Simulation summary

ZrSnGeSiO8 (Pm) by DFT (PBEsol) → mean electron mass 0.37 m_e
GeSb2SeTe3 (R3m) by rev-vdW-DF2 → lattice constant a 4.223 Å, lattice constant c 40.69 Å, density 6.166 g/cm³, mean distance to the nearest neighbour 2.955 Å, mean spacing of the layers 13.56 Å